First-principles data

formula  case  method  remark  result
a free-standing (001) film of 2 cation layers cut from tetragonal (P42/nmc) HfO2  indexed on a 3.6 × 3.6 × 5.2 Å cell, with 2 H2O taken up on each face per 25 Å² cell  one-shot HSE06 on r2SCAN+rVV10 orbitals and geometries  the same calculation in r2SCAN+rVV10 missed its lab check; the film left that phase as it relaxed, and what it became depends on the search; the bare film was held to its symmetry  energy change from the bare film (per H2O taken up, negative if favorable) -1.028 eV
slab model of the orthorhombic Pca21 Hf0.5Zr0.5O2 (001) surface (free-standing, 12 cation layers)  polar c axis, layer-by-layer Hf/Zr ordering, OH⁻ and H⁺ adsorbed on the positive and negative faces respectively, each at 1 per 26 Å²  PBEsol on r2SCAN+rVV10 geometries  not checked against measurements; rough, as the bare film leaves this phase  energy change from the bare film (per pair of charges put on the faces, taking up H2O, negative if favorable) -1.520 eV
a free-standing (001) film of 6 cation layers cut from polar orthorhombic (Pca21) ZrO2  polar axis c, with 1 × (O replaced by N on the positive face and O replaced by F on the negative face) per 27 Å² cell  r2SCAN on r2SCAN+rVV10 geometries  not checked against measurements; rough, as the bare film leaves this phase  energy change from the bare film (per pair of charges put on the faces, taking up HF and NH3 and giving off H2O, negative if favorable) 1.965 eV